crystal; space group; system; method; remark; result
triclinic NbS₂F₂; P1̄; neutral fluorine vacancy (V_F) (site 1 of 2), 30 atoms/cell; r2SCAN+rVV10; -; "net spin moment of the cell 1 μB; largest spin moment on one atom 0.531 μB"
monoclinic indium aluminum sulfide InAlS₂; C2/m; -; PBEsol; -; lowest optical phonon at the zone centre (negative if imaginary) 44.79 cm⁻¹
L12 Pt₃Cr; Pm3̄m; (311) face, t_film = 4.7 Å; vdW-DF-cx; -; net moment 0.63 μB/atom
Au13Cu3; Amm2; neutral Cu-on-Au antisite (site 1 of 7), 32-atom cell; r2SCAN; -; density of states within about 0.4 eV of the Fermi level 0.257 states/eV per atom
monoclinic Zr₃S₂Se₄; C2/m; -; r2SCAN+D3(BJ); -; energy of formation -1.68 eV/atom
monoclinic calcium phosphide CaP₄; P2₁/c; (010) face, t_film = 10.3 Å; HISS; doubtful: it includes the strain energy of another functional's geometry; surface energy 0.92 J/m2
rhombohedral FeCo₂Ni intermetallic; R3m; (112̄0) face, t_film = 7.4 Å; PBEsol; -; net moment 1.66 μB/atom
W2Mo3S4Se6; Cm; sheet, 1 layer; vdW-DF2; doubtful: it includes the strain energy of another functional's geometry; energy of formation -0.53 eV/atom
CrNiN2; I-42d; -; r2SCAN; doubtful; net moment 0.00 μB/atom
YNbN2; Pnma; (100) surface, 11.2 Å film; SevenNet-0 (machine-learned potential); -; surface energy 1.86 J/m2
tetragonal RhPtCu₄ intermetallic; P4/mmm; (110) face, t_film = 7.7 Å; r2SCAN; -; "mean distance to the nearest neighbour 2.488 Å; distance between the film's outermost nuclei 5.768 Å; shortest distance between two atoms 2.430 Å"
monoclinic Ag₂Sn intermetallic; C2/m; silicon substituting for tin (Si_Sn), 1 of 12 replaced; r2SCAN+D3(BJ)-ATM; -; density of states within about 0.4 eV of the Fermi level 0.311 states/eV per atom
triclinic Cr₃Ag₃Rb₆SeCl₁₇; P1; -; r2SCAN; doubtful; largest spin moment on one atom 2.856 μB
monoclinic Hg₅Zn₃Se₄Te₄; Cm; -; Stillinger-Weber (force field); -; "transverse speed of sound in a polycrystal 1.627 km/s; elastic Debye temperature 177.6 K"
tetragonal Mn₅ZnGa₄ intermetallic; P4/mmm; (101) face, t_film = 7.9 Å; PBEsol; -; work function 3.96 eV
monoclinic Pd₅Ag₂ intermetallic; C2/c; -; HISS; -; calculated band gap 0.00 eV